Ti2Se in C2/m / HSE / calculated band gap Eg: 0.0 eV
MoTa2O6 in P42/mnm / r²SCAN / calculated band gap Eg: 0.0 eV
InSc4C2S in P-6m2 / HISS / calculated band gap Eg: 0.0 eV
Zn3PtBa (010) in Cmc21, film thickness 6.0 Å / HISS / calculated band gap Eg: 0.0 eV
BaMgSe2O8 in R-3 / RS-DDH / calculated band gap Eg: 7.2 eV
SnCd4Se5 (100) in I4/mmm, film thickness 4.0 Å / HSE / calculated band gap Eg: 2.1 eV
PbSn2NbTi2Zr3 in Amm2 / HSE / calculated band gap Eg: 0.0 eV
BiAgF4 (110) in I41md, film thickness 10.8 Å / HISS+SOC / calculated band gap Eg: 4.9 eV
Sc3Ru2Ni in P4/mmm, (110) surface, 4.5 Å film / vdW-DF-cx / calculated band gap Eg: 0.0 eV
Y3Cu2Zn4 in C2/m, (001) surface, 7.6 Å film / HSE / calculated band gap Eg: 0.0 eV
Au6GeBi2 in P-3m1 / HSE / calculated band gap Eg: 0.0 eV
HgNaSe in C2/m / r²SCAN-L / calculated band gap Eg: 1.7 eV